Simulation summary

Compound; Case; Functional; Spin density integrated over the atom's Voronoi cell [electrons]
diamond cubic silicon; vacancy–N defect pair (V_Si–N_Si), charge 0, spin 1/2, about Cs symmetry, nucleus: Si with 4 Si at 2.34 to 2.38 Å, 5.9 Å from the atom with the most spin, mean of 2 alike; PBEsol on HSE06 geometries; 0.027